Computed values

With TASK, we obtain for an O vacancy with added 2 H near the interface of amorphous La2O3 on amorphous SiO2 (0.5 Å into the amorphous La2O3 from interface 1) (remark: one site in one model; includes a wider rearrangement of the stack; its depth differs with its charge; the same calculation in HSE06 missed its lab check) a thermodynamic charge-state transition energy (+2/0) measured from the valence band top of amorphous La2O3 of 2.86 eV.